[r2SCAN with HSE06 band edges] scheelite-type BaMoO4 in I4_1/a, N substitutional on O (N(O)), in the growth that favours it most: E_f(q = +3, EF = E_VBM) = -2.55 eV, E_f(q = +2, EF = E_VBM) = -1.37 eV, E_f(q = 0, EF = E_VBM) = 2.75 eV, E_f(q = -1, EF = E_VBM) = 5.30 eV
[DFT-r2SCAN] cuprite Cu2O, Br(i) migration, +1 charge state (remark: The lowest form's or the saddle's largest moves, in the smaller cell and then in HSE06, add up to over 0.8 Å, so HSE06's value is less sure; At the lowest form the closed shell isn't the lowest electronic state; In r2SCAN, at the lowest form, the triplet lies only +0.01 eV from the closed shell before it relaxes, and no path was calculated in it): 3D migration energy barrier Em = 0.26 eV
[r2SCAN+rVV10] BiSbS3 in Pnma, (101) slab, S-terminated, with S beneath: calculated surface band gap = 1.09 eV
[DFT-r2SCAN] Ti0.25Sc0.75Rh3 in Pm-3m, randomly substituted solid solution: E_mix = 1.9 meV per atom, mixing enthalpy interaction parameter = 0.041 eV per shared site, theoretical density = 10.09 g cm⁻³, (V − V_Vegard)/V_Vegard = 0.0 %
[DFT-r2SCAN] ZnTiN2 in Pna21, (010) surface, ending in ZnTiN2 over ZnTiN2, pattern: 2 of 2 that end so, from the bulk band edges: electron affinity = 2.10 eV
[r2SCAN+rVV10] BiAuCl6 in P-1, (101) slab, Cl-terminated, with Cl and 4 Cl beneath: surface energy γ = 0.19 J m-2
[r2SCAN with HSE06 band edges] H-type La2Si2O7, Al substitutional on Si (Al(Si)), site 2i at 0.16 0.19 0.41: (−/0) charge transition level above the VBM = 1.39 eV, (−/0) charge transition level below the CBM = 5.45 eV
[r2SCAN with HSE06 band edges] LiZn(CO3)(OH) in Pmn21, Li on Zn's site, in the growth that favours it most (remark: further charges may be stable): E_f(q = 0, EF = E_VBM) = 1.25 eV, E_f(q = -1, EF = E_VBM) = 3.41 eV
[DFT-HSE06] Ag2HgGeS4 in I-42m, S vacancy (V(S)): (0/2+) charge transition level above the VBM = 0.65 eV, (0/2+) charge transition level below the CBM = 0.57 eV
[r2SCAN with HSE06 band edges] BaSi7P10 in P1, K substitutional on Ba (K(Ba)), in the growth that favours it most (remark: further charges may be stable): defect formation energy E^f for a mid-gap Fermi level = 0.53 eV
[r2SCAN+rVV10 with HSE06 band edges] PdGeS3 in C2/m, Pd self-interstitial (Pd(i)) (remark: further charges may be stable): no-phonon line energy for electron trapping by the defect in charge state +1 = 1.23 eV, lattice relaxation energy for electron capture by the +1 charge state = 0.27 eV, vertical emission energy for radiative electron capture by the +1 state = 0.96 eV, emission FWHM at 300 K for electron capture in charge state +1 = 0.28 eV
[r2SCAN+rVV10] La6SCl8 in R-3: calculated bandgap in the monolayer limit = 0.00 eV
[r2SCAN+rVV10 with HSE06 band edges] AgGaP2Se6 in P-31c, Sb substitutional on Se (Sb(Se)), in the growth that favours it most: defect formation energy E^f for a mid-gap Fermi level = 1.60 eV
[r2SCAN with HSE06 band edges] Cu2GeSe3 in Cc, Ge antisite on the Se site (Ge(Se)), site 4a at 0.38 0.08 0.13, in the growth that favours it most (remark: further charges may be stable): E_f(q = -2, EF = E_VBM) = 1.87 eV
[DFT-r2SCAN] MgCu4In in F-43m, (100) slab, terminated by half a layer of Mg, with 2 Cu beneath: perpendicular relaxation of the outermost magnesium atoms away from the slab's central plane = -0.34 Å
[DFT-r2SCAN] Zn4B6O13 in I-43m, neutral B vacancy (V(B)), B-rich: E_f (unrelaxed) = 12.38 eV, total magnetic moment change ΔM = 1 μ_B